First-principles data

PBEsol on HSE06 geometries gives the V_Al-Mg_Al complex in α-Al2O3 (charge -1, spin 1/2, about C1 symmetry, nucleus: Al with 6 O at 1.76 to 2.08 Å, 1.92 Å from the atom with the most spin) (remark: the ground state is unsure) a ²⁷Al quadrupolar coupling constant of -3.82 MHz and a local spin population from Voronoi analysis of -0.004 electrons.

HSE06 hybrid DFT predicts that Si on Al's site in wurtzite AlN in P63mc (charge 0, spin 1/2, about Cs symmetry, nucleus: Al with 4 N at 1.88 to 1.91 Å, 5.22 Å from the atom with the most spin, mean of 2 alike) (remark: this charge is never the stable one) has a ²⁷Al quadrupolar coupling constant of 2.37 MHz, a quadrupole asymmetry parameter of 0.41, a local spin population from Voronoi analysis of 0.009 electrons, a s-projected spin magnetization within the atom's PAW sphere of 0.004 electrons and a p-projected spin magnetization within the atom's PAW sphere of 0.002 electrons.